1. ZnNiO2 (I41/amd): HSE06 formation energy from the elements -1.44 eV/atom
2. HfTiC2 (R-3m): r²SCAN formation energy from the elements -0.99 eV/atom
3. SiB2CS2 (R3m): r²SCAN+rVV10 formation energy from the elements -0.39 eV/atom
4. BaY3InSi2 (I4mm): r²SCAN formation energy from the elements -0.56 eV/atom
5. diindium trisulfide (Cc): r²SCAN+rVV10 formation energy from the elements -0.70 eV/atom; vs observed: In2S3 (I41/amd): formation enthalpy -85 kcal/mol (298 K)
6. Ti4MnGa3 (P4/mmm): r²SCAN formation energy from the elements -0.42 eV/atom
7. MgAuScSiS4 (P1): r²SCAN+rVV10 formation energy from the elements -1.27 eV/atom
8. Mn5CrO6 (P42/mmc): r²SCAN+U formation energy from the elements -1.93 eV/atom
9. TaCo3CuAs4 (P21/m): r²SCAN+rVV10 formation energy from the elements -0.25 eV/atom
10. MgCoSb6 (C2/m): r²SCAN+rVV10 formation energy from the elements -0.06 eV/atom
11. Sc3BSe6 (C2/m): r²SCAN+rVV10 formation energy from the elements -1.38 eV/atom
12. Sc2RhO5 (Cc): r²SCAN formation energy from the elements -2.69 eV/atom